Computed values

With r2SCAN meta-GGA, we obtain for the point defect Zn_In in ordered In0.25Ga0.75N (space group R3m) (1 of 4 replaced) a lattice constant a of 3.240 Å, a lattice constant c of 32.19 Å, a mean distance from the doped site to its 4 nearest neighbours of 2.003 Å and a change in volume per atom of -2.012 %.
With r2SCAN meta-GGA, we obtain for the point defect Si_Ge (site 3 of 3) in ScMn6Ge6 (space group P6/mmm) (1 of 18 replaced) a lattice constant a of 5.096 Å, a lattice constant c of 8.115 Å, a mean distance from the doped site to its 8 nearest neighbours of 2.630 Å and a change in volume per atom of -0.402 %.
With r2SCAN meta-GGA, we obtain for the point defect Fe_Co in HfCo6Si6 (space group P6/mmm) (with 16.7% iron) a lattice constant a of 4.853 Å, a lattice constant c of 7.519 Å, a mean distance from the doped site to its 10 nearest neighbours of 2.424 Å and a change in volume per atom of 0.779 %.
With r2SCAN+D3(BJ), we obtain for the point defect O_S (site 3 of 3) in ordered PtS0.6SeTe0.4 (space group P3m1) (1 of 9 replaced) a lattice constant a of 3.716 Å, a lattice constant c of 26.27 Å, a mean distance from the doped site to its 3 nearest neighbours of 2.257 Å and a change in volume per atom of -0.968 %.
With DFT (PBEsol), we obtain for the point defect Mg_Mn in MoMnCo2 (space group P4/mmm) (1 of 8 replaced) a lattice constant a of 3.582 Å, a lattice constant c of 3.580 Å, a mean distance from the doped site to its 12 nearest neighbours of 2.601 Å and a change in volume per atom of 1.313 %.
With r2SCAN meta-GGA, we obtain for Al substituting for Ga in LaPdGa (space group P-6m2) (1 in 12) a lattice constant a of 4.470 Å, a lattice constant c of 4.001 Å, a mean distance from the doped site to its 3 nearest neighbours of 2.551 Å and a change in volume per atom of 0.176 %.
Calculations on Sb substituting for Bi (site 2 of 2) in BaBiO3 (space group P-1) (1 in 6) with DFT (PBEsol) yield a lattice constant a of 6.081 Å, a lattice constant b of 6.079 Å, a lattice constant c of 6.122 Å, a mean distance from the doped site to its 6 nearest neighbours of 2.021 Å and a change in volume per atom of -1.612 %.
Calculations on Ga3Al19In2Sb24 (space group P31m) (middle impurity pair) with HSE06 hybrid DFT yield a lattice constant a of 7.565 Å, a lattice constant c of 28.77 Å and a shortest distance between the two In atoms of 7.196 Å.
Calculations on Pb substituting for Al in InAlSb2 (space group R3m) (1 in 7) with r2SCAN meta-GGA yield a lattice constant a of 4.549 Å, a lattice constant c of 22.17 Å, a mean distance from the doped site to its 4 nearest neighbours of 2.997 Å and a change in volume per atom of 2.629 %.
With r2SCAN meta-GGA, we obtain for Ti5Si (space group R32) a lattice constant a of 5.033 Å and a lattice constant c of 13.27 Å.
Calculations on the point defect Al_Sn (4-fold site) in SrMg2Sn2 (space group Cmme) (1 of 12 replaced) with DFT (PBEsol) yield a lattice constant a of 6.682 Å, a lattice constant b of 6.686 Å, a lattice constant c of 12.16 Å, a mean distance from the doped site to its 4 nearest neighbours of 2.821 Å and a change in volume per atom of -0.702 %.
Calculations on Cl substituting for Br in Rb2TeBr4I2 (space group I4/m) (1 in 20) with HSE06 hybrid DFT yield a lattice constant a of 7.946 Å, a mean distance from the doped site to its nearest neighbour of 2.550 Å and a change in volume per atom of -0.259 %.